First-principles data

[r²SCAN+D3(BJ)-ATM] In3BiTa4O16 [P1]: average ε∞ = 4.975, direction-averaged n(0) = 2.230
[r²SCAN] K3AlP2 [Ibam], +2.4% biaxial strain in the (001) plane, other dimensions held (remark: doubtful): average ε∞ = 5.316, direction-averaged n(0) = 2.306
[SG4] CsK2InCl6 [R3], +2% biaxial strain in the (0001) plane, other dimensions held: average ε∞ = 2.439, direction-averaged n(0) = 1.562, birefringence n∥ − n⊥ relative to the optic axis = -0.008
[r²SCAN+D3(BJ)] Ba2Bi2O2Te3 [C2/m]: average ε∞ = 10.21, direction-averaged n(0) = 3.195
[GGA-PBEsol] ZnCd4S2Se3 [Imm2] (remark: doubtful): average ε∞ = 7.360, direction-averaged n(0) = 2.713
[r²SCAN+D3(BJ)] Li2TaNbO6 [P1]: average ε∞ = 3.803, direction-averaged n(0) = 1.950
[GGA-PBEsol] Li3NbO4 [I4/mmm], +1.5% biaxial strain in the (110) plane (remark: doubtful): average ε∞ = 4.899, direction-averaged n(0) = 2.213
[AK13] Mg4ZnO5 [Immm]: average ε∞ = 3.077, direction-averaged n(0) = 1.754
[AK13] CsCaIrH6 [F-43m]: average ε∞ = 3.060, direction-averaged n(0) = 1.749, birefringence n∥ − n⊥ relative to the optic axis = 0.000
[GGA-PBEsol] ZrGeO4 [C2221]: average ε∞ = 2.379, direction-averaged n(0) = 1.542
[GGA-PBEsol] CdMg5S4Te2 [P3m1] (remark: doubtful): average ε∞ = 5.109, direction-averaged n(0) = 2.260
[r²SCAN+D3(BJ)-ATM] Li5InO4 [C2/m]: average ε∞ = 3.232, direction-averaged n(0) = 1.798